{"formula": "monoclinic Ag2 Li1 O6 Sc3", "sg": "C2/m, monoclinic", "xc": "DFT (r2SCAN)", "average distance from the Sc site to its 6 nearest neighbors [Å]": 2.120}
{"formula": "monoclinic Nb1 O4 Sc1", "sg": "C2/m, monoclinic", "xc": "DFT (r2SCAN)", "average distance from the Sc site to its 6 nearest neighbors [Å]": 2.109}